DFT results

Q: What does PET-OMAD-S (machine-learned potential) give for AgInSn (R-3m)?
A: The lowest optical phonon at the zone centre (negative if imaginary) is 36.88 cm⁻¹.

Q: What does hybrid DFT (HSE06) give for Sc2Se (I4/mmm)?
A: The lowest optical phonon at the zone centre (negative if imaginary) is 122.1 cm⁻¹.

Task: estimate the DFT (r2SCAN) result for Mg2ScSn (P4/mmm, tetragonal) (+2.4% biaxial strain in the (001) plane, other dimensions held).
Answer: lowest optical phonon at the zone centre (negative if imaginary) 136.6 cm⁻¹

Task: estimate the DFT (PBEsol) result for VTi3C2N2 (P4/mmm, tetragonal).
Answer: lowest optical phonon at the zone centre (negative if imaginary) 245.3 cm⁻¹

Q: What does hybrid DFT (HSE06) give for SnGeC6 (P3m1, trigonal)?
A: The lowest optical phonon at the zone centre (negative if imaginary) is 100.8 cm⁻¹.

Task: estimate the PET-OMAD-S (machine-learned potential) result for CuZn2AlS4 (I-42m, tetragonal).
Answer: lowest optical phonon at the zone centre (negative if imaginary) 85.95 cm⁻¹, mean lattice thermal conductivity at 300 K 14.26 W/(m K), lattice thermal conductivity across the c axis at 300 K 14.28 W/(m K), lattice thermal conductivity along the c axis at 300 K 14.21 W/(m K) and mean lattice thermal conductivity at 300 K with a single isotope of each element 14.54 W/(m K)

Q: What does DFT (PBEsol) give for CsPbAlCl6 (P312, trigonal)?
A: The lowest optical phonon at the zone centre (negative if imaginary) is -29.15 cm⁻¹, the mean electronic relative permittivity is 2.875, the long-wavelength refractive index (mean over directions) is 1.696 and the birefringence (extraordinary less ordinary index) is -0.173.

Q: What does DFT (r2SCAN) give for ZrIrCoAl (F-43m, cubic) (+1.2% biaxial strain in the (001) plane)?
A: The lowest optical phonon at the zone centre (negative if imaginary) is 160.3 cm⁻¹.

Task: estimate the DFT (r2SCAN) result for In3GaAs4 (P-4m2, tetragonal) (on the lattice of In3GaSb4).
Answer: lowest optical phonon at the zone centre (negative if imaginary) 47.46 cm⁻¹

Q: What does rev-vdW-DF2 give for O1-nickel(IV) oxide (-0.75% uniaxial strain along [1-100])?
A: The lowest optical phonon at the zone centre (negative if imaginary) is 487.6 cm⁻¹, the mean lattice thermal conductivity at 300 K is 205.7 W/(m K), the lattice thermal conductivity across the c axis at 300 K is 307.0 W/(m K), the lattice thermal conductivity along the c axis at 300 K is 3.099 W/(m K) and the mean lattice thermal conductivity at 300 K with a single isotope of each element is 242.5 W/(m K).

Q: What does DFT (PBEsol) give for KCaSb (P63/mmc)?
A: The lowest optical phonon at the zone centre (negative if imaginary) is 79.72 cm⁻¹.

Task: estimate the DFT (r2SCAN) result for TaNbPt2 (C2/m, monoclinic) (+2.4% biaxial strain in the (001) plane).
Answer: lowest optical phonon at the zone centre (negative if imaginary) 51.30 cm⁻¹